cubic AlCuPtSc (F-43m) / DFT (r2SCAN) / density of states within about 0.2 eV of the Fermi level: 0.441 states/eV per atom / mean Fermi velocity: 5.913 10⁵ m/s
monoclinic YInSe2 (C2/c), same cell size and shape as InBiSe2 / hybrid DFT (HSE06) / density of states within about 0.2 eV of the Fermi level: 0.109 states/eV per atom
tetragonal AuAgNi6 (P4/mmm), ferromagnetically ordered / hybrid DFT (HSE06) (remark: doubtful: the cell isn't fully relaxed) / density of states within about 0.2 eV of the Fermi level: 0.359 states/eV per atom / spin polarisation near the Fermi level: -45.40 % / largest spin moment on one atom: 1.242 μB
Ag2CuInS4 (I-42m), -0.8% biaxial strain in the (001) plane / DFT-PBEsol (remark: doubtful: the average over energy may be far from the value at the Fermi level itself, and can even change the other way) / density of states within about 0.2 eV of the Fermi level: 0.649 states/eV per atom
tetragonal CuBaAsF (P4/nmm) / BLYP / density of states within about 0.2 eV of the Fermi level: 0.362 states/eV per atom
NbCr3C4 (Pm-3m), -3% biaxial strain in the (001) plane, other dimensions held / DFT-PBEsol / density of states within about 0.2 eV of the Fermi level: 0.878 states/eV per atom / spin polarisation near the Fermi level: 34.40 % / largest spin moment on one atom: 0.709 μB / magnetocrystalline anisotropy (positive for an easy axis): 0.003 meV/atom / magnetocrystalline anisotropy per volume (positive for an easy axis): 0.046 MJ/m³ / orbital moment of the most magnetic element: -0.007 μB
orthorhombic SnPd (Pnma), +1.5% [100] uniaxial strain, lateral dimensions fixed / DFT-PBEsol / density of states within about 0.2 eV of the Fermi level: 0.244 states/eV per atom / energy relative to the unstrained cell: 2.096 meV/atom / uniaxial stress, positive in tension: 2.399 GPa
trigonal W5Ti4 (P-3m1) / hybrid DFT (HSE06) / density of states within about 0.2 eV of the Fermi level: 0.891 states/eV per atom